FeSi-type PtAl | r2SCAN + SOC (remark: The undoped crystal's own electrons and holes change the coefficient by 10 μV/K or more up to 10²¹ per cm³ at 300 K, up to 10²¹ at 600 K and up to 10²¹ at 900 K, and the second set's often at heavier doping and lower temperature too. Those values hang on the overlap, and on giving electrons and holes the same relaxation time. HSE06 gives these bands no gap) | 300 K conductivity-to-relaxation-time ratio (undoped): 140 ×10¹⁸ per Ω m s | 600 K conductivity-to-relaxation-time ratio (undoped): 140 ×10¹⁸ per Ω m s | 900 K conductivity-to-relaxation-time ratio (undoped): 150 ×10¹⁸ per Ω m s